According to DFT (PBE), a neutral Y interstitial in YScN2 in C2/m (32-atom cell) has a largest displacement of a host atom of 2.027 Å.

At the PET-OMat-S (machine-learned potential) level, CoNiGe2 in Pmn21 shows a V/N of 13.4 Å3/atom.

At the DFT (PBE) level, a (0 1 0)-oriented surface of Pb5SSe4 in No. 71 (film thickness 12.4 Å) shows a mean NN distance of 2.869 Å, a film thickness t from the outermost nuclear positions of 9.411 Å and a shortest interatomic distance of 2.751 Å.

At the DFT (PBE) level, Ga6As2PSb3 in No. 157 shows a V/N of 26.3 Å3/atom.

At the DFT (LDA) level, Bi substituting for Ge in LaCo2Ge2 in I4/mmm (25% Bi) shows an electronic DOS in a window of about ±0.4 eV centered on the Fermi energy of 0.931 states/eV per atom, a spin polarization ratio near the Fermi energy of -4.75 %, a M_tot per cell of 2.97 μ_B and a largest atomic spin magnetic moment of 0.703 μ_B.

According to DFT (LDA), neutral vanadium on the tantalum site in TaNbVN3 in No. 156 (periodic cell with 24 atoms) has an electronic DOS in a window of about ±0.4 eV centered on the Fermi energy of 0.166 states/eV per atom.

At the optB88-vdW level, the (001) surface of WTiO4 in P21/c (7.5 Å film) shows an electron work function of 4.59 eV.

According to DFT (PBEsol), a (1 1 0)-oriented surface of Cs2NiO2 in No. 139 (film thickness 12.3 Å) has a surface energy γ of 0.15 J m⁻².

According to r2SCAN+SOC, an isolated sheet of GeBi2Te4 in No. 160 (layer number N = 1) (remark: doubtful) has an electron work function of 4.84 eV.

At the MACE-MPA-0 (machine-learned potential) level, Va_Zr^0 in HfZrNbN3 in No. 44 (30-site supercell, all Δμ = 0 relative to the elemental phases) shows a formation enthalpy of 2.45 eV.

According to PBEsol+D3(BJ), Ga2TeSe in No. 156 has a formation energy from the elements of -0.37 eV atom⁻¹.

According to DFT (PBE), Ti2BC in No. 11 has an electronic DOS in a window of about ±0.2 eV centered on the Fermi energy of 0.415 states/eV per atom.

At the PBE+D3(BJ) level, In3AlGa2S3Se3 in Cm shows a V/N of 25.2 Å3/atom.

At the DFT (LDA) level, Ge3Si in No. 187 shows a computed highest occupied to lowest unoccupied eigenvalue gap of 0.000 eV.

At the rev-vdW-DF2 level, a sheet of SbGaSe2Te in Cm (1 layer) (remark: doubtful) shows an electron work function of 5.29 eV.

At the DFT (PBEsol) level, a (11-20)-oriented surface of PdNiAgIn2 in No. 156 (film thickness 8.7 Å) shows an electron work function of 4.43 eV.